Sc3AlN4 in C2/m, (010) surface, 7.7 Å film by r2SCAN -> ⟨dNN⟩ 2.040 angstrom, distance between the top and bottom atomic planes of the slab 6.162 angstrom, shortest interatomic distance 1.874 angstrom
orthorhombic LaTiO3 in Pnma, (001) surface, 5.5 Å film by PBEsol -> ⟨dNN⟩ 2.006 angstrom, distance between the top and bottom atomic planes of the slab 4.553 angstrom, shortest interatomic distance 1.863 angstrom
Zr2Ta3 in R-3m, (0001) surface, 9.8 Å film by PBEsol -> ⟨dNN⟩ 2.716 angstrom, distance between the top and bottom atomic planes of the slab 8.614 angstrom, shortest interatomic distance 2.656 angstrom
Bi₂Te₂S in R3m, atomically thin sheet, thickness 1 layer by PBE+D3(BJ) -> ⟨dNN⟩ 2.969 angstrom, z_max − z_min of the atomic positions 7.315 angstrom, unit-cell edge length a 4.238 angstrom
MoIr(11-20) in P-6m2, thickness t = 6.9 Å by PBEsol -> ⟨dNN⟩ 2.607 angstrom, distance between the top and bottom atomic planes of the slab 5.354 angstrom, shortest interatomic distance 2.580 angstrom
LiCu₂Cd(10-10) in P6₃/mmc, thickness t = 3.7 Å by PBEsol -> ⟨dNN⟩ 2.458 angstrom, distance between the top and bottom atomic planes of the slab 2.647 angstrom, shortest interatomic distance 2.377 angstrom
SnPt₃S₂Se₆ in P2/m, atomically thin sheet, 2-layer by PBE+D3(BJ) -> ⟨dNN⟩ 2.482 angstrom, z_max − z_min of the atomic positions 8.476 angstrom, average interlayer spacing 5.295 angstrom
niccolite (nickel arsenide), (11-20) surface plane, thickness t = 11.0 Å by PBE -> ⟨dNN⟩ 2.381 angstrom, distance between the top and bottom atomic planes of the slab 9.250 angstrom, shortest interatomic distance 2.308 angstrom
Nb₃S₄(0001) in P6₃/m, thickness t = 5.0 Å by r2SCAN -> ⟨dNN⟩ 2.408 angstrom, distance between the top and bottom atomic planes of the slab 4.151 angstrom, shortest interatomic distance 2.310 angstrom
TaNbW₂Si₈(010) in Cmm2, thickness t = 4.0 Å by PBEsol -> ⟨dNN⟩ 2.491 angstrom, distance between the top and bottom atomic planes of the slab 2.486 angstrom, shortest interatomic distance 2.440 angstrom
Si₂CGe(11-20) in P3m1, thickness t = 5.2 Å by PBEsol -> ⟨dNN⟩ 2.046 angstrom, distance between the top and bottom atomic planes of the slab 4.641 angstrom, shortest interatomic distance 1.756 angstrom
Fe2Mn in I4/mmm, (001) surface, 21.1 Å film by PBEsol (remark: doubtful) -> ⟨dNN⟩ 2.427 angstrom, distance between the top and bottom atomic planes of the slab 19.27 angstrom, shortest interatomic distance 2.423 angstrom
ThSi2-type barium digermanide(110), thickness t = 6.7 Å by PBEsol -> ⟨dNN⟩ 2.748 angstrom, distance between the top and bottom atomic planes of the slab 4.971 angstrom, shortest interatomic distance 2.388 angstrom
BaSrCa₈(110) in P4/m, thickness t = 18.6 Å by PBEsol -> ⟨dNN⟩ 3.841 angstrom, distance between the top and bottom atomic planes of the slab 17.30 angstrom, shortest interatomic distance 3.794 angstrom
In₃GaSe₃S in Pm, atomically thin sheet, 2-layer by r²SCAN+D3(BJ) -> ⟨dNN⟩ 2.522 angstrom, z_max − z_min of the atomic positions 13.49 angstrom, average interlayer spacing 8.276 angstrom
zirconium diarsenide(001) in Pnma, thickness t = 4.6 Å by PBE -> ⟨dNN⟩ 2.637 angstrom, distance between the top and bottom atomic planes of the slab 3.482 angstrom, shortest interatomic distance 2.631 angstrom
α-Sr₂VO₄(001) in I4/mmm, thickness t = 18.8 Å by r2SCAN -> ⟨dNN⟩ 2.107 angstrom, distance between the top and bottom atomic planes of the slab 16.66 angstrom, shortest interatomic distance 1.897 angstrom
GeSc₂SeTe₃(100) in Imm2, thickness t = 14.5 Å by PBE -> ⟨dNN⟩ 2.730 angstrom, distance between the top and bottom atomic planes of the slab 12.36 angstrom, shortest interatomic distance 2.563 angstrom
Ti₂GaAl(110) in Pmmm, thickness t = 9.2 Å by PBEsol -> ⟨dNN⟩ 2.742 angstrom, distance between the top and bottom atomic planes of the slab 7.050 angstrom, shortest interatomic distance 2.725 angstrom
PdSeS(010) in Pca2₁, thickness t = 11.4 Å by PBEsol -> ⟨dNN⟩ 2.267 angstrom, distance between the top and bottom atomic planes of the slab 10.31 angstrom, shortest interatomic distance 2.232 angstrom
Al₃As₂Sb(010) in Imm2, thickness t = 18.8 Å by PBE -> ⟨dNN⟩ 2.511 angstrom, distance between the top and bottom atomic planes of the slab 17.16 angstrom, shortest interatomic distance 2.472 angstrom
Nb₂AsP(010) in Imm2, thickness t = 6.8 Å by PBEsol -> ⟨dNN⟩ 2.494 angstrom, distance between the top and bottom atomic planes of the slab 5.556 angstrom, shortest interatomic distance 2.450 angstrom
Ti₃NbAl₂C₂(11-20) in P3m1, thickness t = 7.7 Å by PBE -> ⟨dNN⟩ 2.238 angstrom, distance between the top and bottom atomic planes of the slab 6.106 angstrom, shortest interatomic distance 2.007 angstrom
WSSe in R3m, sheet, 3 layers by PBE+D3(BJ) -> ⟨dNN⟩ 2.454 angstrom, z_max − z_min of the atomic positions 15.67 angstrom, average interlayer spacing 6.205 angstrom